pyridine adsorbed on amorphous SiO2 with 4.1 F per nm² (coverage 0.69 per nm², intact) was studied in ωB97M-V//r²SCAN+rVV10 (remark: not checked against measurements; one small patch, and a learned potential made the glass; the surface is metastable, as it has a lower form), where its E_ad (negative values indicate attraction to the surface) equals -0.68 eV.